First-principles data

Co$_4$YCa [F$\bar{4}$3m] was studied in r²SCAN, where its E$_{form}$ equals 0.05 eV per atom.

rhombohedral Ho$_2$FeAl$_3$ [R$\bar{3}$m] was studied in r2SCAN+rVV10, where its E$_{form}$ equals -0.45 eV per atom.

Within r²SCAN, Ta4MoC4 [I4/m] is found to have an E$_{form}$ of -0.62 eV per atom.

AgSn2Se3 [P-3m1] was studied in r2SCAN+rVV10, where its E$_{form}$ equals -0.36 eV per atom.

SnHgAg$_2$Se$_2$S$_2$ [C2] was studied in r2SCAN+rVV10, where its E$_{form}$ equals -0.28 eV per atom.

Within r²SCAN, PbHf$_3$O [Cmcm] is found to have an E$_{form}$ of -1.04 eV per atom.

Hf2Pd2In [P4/mbm] was studied in GGA-PBEsol, where its E$_{form}$ equals -0.66 eV per atom.

Lu$_3$S$_4$ [Cmmm] was studied in r²SCAN, where its E$_{form}$ equals -2.28 eV per atom.

Within r2SCAN+D4, Li2SiSe3 [Cmc21] is found to have an E$_{form}$ of -1.00 eV per atom.

Pt$_3$Co$_2$ [I4/mmm] was studied in r²SCAN, where its E$_{form}$ equals -0.14 eV per atom.

Within r2SCAN+U, FeMnY$_2$O$_6$ [P2$_1$/c] is found to have an E$_{form}$ of -2.94 eV per atom.

MgLa$_2$GeO$_6$ [R$\bar{3}$] was studied in r2SCAN+rVV10, where its E$_{form}$ equals -3.19 eV per atom.